IrRh3Sr2As4 in P-4m2 was studied in r²SCAN, where its elastic constant C11 equals 173 GPa, its elastic constant C12 equals 79.6 GPa, its elastic constant C13 equals 103 GPa, its elastic constant C33 equals 181 GPa, its elastic constant C44 equals 60.8 GPa and its elastic constant C66 equals 29.1 GPa.
VTiNiS4 in Cm was studied in r²SCAN, where its elastic constant C44 equals 68.4 GPa, its elastic constant C55 equals 59.1 GPa, its elastic constant C66 equals 39.7 GPa, its elastic constant C15 equals -8.9 GPa, its elastic constant C25 equals 5.9 GPa and its elastic constant C35 equals 6.1 GPa.
ZnAuCa2 in P21/m was studied in r²SCAN, where its elastic constant C44 equals 22.7 GPa, its elastic constant C55 equals 14.3 GPa, its elastic constant C66 equals 20.2 GPa, its elastic constant C15 equals 1.2 GPa, its elastic constant C25 equals -0.4 GPa and its elastic constant C35 equals 4.1 GPa.
K3FeS3 in P21/c was studied in r2SCAN+rVV10, where its elastic constant C46 equals -2.3 GPa.
Within r2SCAN+rVV10, Ag2AsPSe4 in P1 is found to have an elastic constant C44 of 16.2 GPa, an elastic constant C55 of 18.5 GPa, an elastic constant C66 of 8.3 GPa, an elastic constant C14 of 2.6 GPa, an elastic constant C15 of 2.0 GPa and an elastic constant C16 of -2.7 GPa.
Within r²SCAN, RbErP2O7 in P21/c is found to have an elastic constant C11 of 49.8 GPa, an elastic constant C12 of 22.7 GPa, an elastic constant C13 of 18.1 GPa, an elastic constant C22 of 88.9 GPa, an elastic constant C23 of 16.9 GPa and an elastic constant C33 of 101 GPa.
Cr2PtMnO8 in Cmmm was studied in r2SCAN+U, where its elastic constant C44 equals 151 GPa, its elastic constant C55 equals 83.9 GPa and its elastic constant C66 equals 30.1 GPa.
Ba2ZnAs2 in Ibam was studied in r2SCAN+rVV10, where its elastic constant C11 equals 78.1 GPa, its elastic constant C12 equals 26.1 GPa, its elastic constant C13 equals 24.6 GPa, its elastic constant C22 equals 86.9 GPa, its elastic constant C23 equals 17.3 GPa and its elastic constant C33 equals 87.5 GPa.
Ir6TiMg5 in Immm was studied in r²SCAN, where its elastic constant C11 equals 304 GPa, its elastic constant C12 equals 125 GPa, its elastic constant C13 equals 88.0 GPa, its elastic constant C22 equals 256 GPa, its elastic constant C23 equals 124 GPa and its elastic constant C33 equals 305 GPa.
Within r2SCAN+rVV10, C12H30N4O4 in P-1 is found to have an elastic constant C44 of 12.0 GPa, an elastic constant C55 of 5.5 GPa, an elastic constant C66 of 8.2 GPa, an elastic constant C14 of 7.5 GPa, an elastic constant C15 of -3.3 GPa and an elastic constant C16 of -5.7 GPa.
Zn7Au4Ca3 in C2/m was studied in r²SCAN, where its elastic constant C11 equals 121 GPa, its elastic constant C12 equals 54.0 GPa, its elastic constant C13 equals 54.2 GPa, its elastic constant C22 equals 130 GPa, its elastic constant C23 equals 64.7 GPa and its elastic constant C33 equals 102 GPa.
Within r²SCAN, PtVSi in Pnma is found to have an elastic constant C11 of 257 GPa, an elastic constant C12 of 126 GPa, an elastic constant C13 of 119 GPa, an elastic constant C22 of 299 GPa, an elastic constant C23 of 123 GPa and an elastic constant C33 of 373 GPa.
Within r2SCAN+rVV10, monoclinic GaTe is found to have an elastic constant C44 of 13.1 GPa, an elastic constant C55 of 12.2 GPa, an elastic constant C66 of 18.8 GPa, an elastic constant C15 of 6.5 GPa, an elastic constant C25 of 5.7 GPa and an elastic constant C35 of 10.2 GPa.
Bi3ScCr2O12 in C2/c was studied in r²SCAN, where its elastic constant C46 equals -4.5 GPa.
Within r2SCAN+rVV10, La4BiAsS2 in P2/m is found to have an elastic constant C44 of 58.2 GPa, an elastic constant C55 of 57.6 GPa, an elastic constant C66 of 43.3 GPa, an elastic constant C15 of -24.8 GPa, an elastic constant C25 of 22.3 GPa and an elastic constant C35 of 0.7 GPa.
Within r²SCAN, Ga7Pd3 in Im-3m is found to have an elastic constant C11 of 187 GPa, an elastic constant C12 of 68.8 GPa and an elastic constant C44 of 40.3 GPa.
Within r²SCAN, SnCu2Ca in P63/mmc is found to have an elastic constant C11 of 147 GPa, an elastic constant C12 of 66.5 GPa, an elastic constant C13 of 14.5 GPa, an elastic constant C33 of 68.0 GPa and an elastic constant C44 of 20.0 GPa.
Within r²SCAN, Ag2BaO2 in I41/amd is found to have an elastic constant C11 of 84.9 GPa, an elastic constant C12 of 33.8 GPa, an elastic constant C13 of 63.8 GPa, an elastic constant C33 of 173 GPa, an elastic constant C44 of 18.1 GPa and an elastic constant C66 of 15.4 GPa.
Within r²SCAN, Y(SO4)(OH) in P21/c is found to have an elastic constant C44 of 40.0 GPa, an elastic constant C55 of 35.6 GPa, an elastic constant C66 of 50.3 GPa, an elastic constant C15 of -4.2 GPa, an elastic constant C25 of 3.3 GPa and an elastic constant C35 of 1.2 GPa.
PtMgSi in Pnma was studied in r²SCAN, where its elastic constant C44 equals 78.7 GPa, its elastic constant C55 equals 18.4 GPa and its elastic constant C66 equals 40.3 GPa.
C12H8CdN2O5 in P-1 was studied in r2SCAN+rVV10, where its elastic constant C44 equals 16.2 GPa, its elastic constant C55 equals 3.7 GPa, its elastic constant C66 equals 6.7 GPa, its elastic constant C14 equals -1.2 GPa, its elastic constant C15 equals 1.7 GPa and its elastic constant C16 equals 0.4 GPa.
ZnRh4Mn3 in Pmmm was studied in r²SCAN, where its elastic constant C44 equals 61.9 GPa, its elastic constant C55 equals 107 GPa and its elastic constant C66 equals 105 GPa.
Within r²SCAN, BaB4O7 in Pmn21 is found to have an elastic constant C44 of 114 GPa, an elastic constant C55 of 141 GPa and an elastic constant C66 of 146 GPa.
In2O2F6 in Fmmm was studied in r2SCAN+rVV10 (remark: elastically unstable), where its elastic constant C11 equals 130 GPa, its elastic constant C12 equals 14.1 GPa, its elastic constant C13 equals 1.6 GPa, its elastic constant C22 equals 207 GPa, its elastic constant C23 equals 6.4 GPa and its elastic constant C33 equals 6.7 GPa.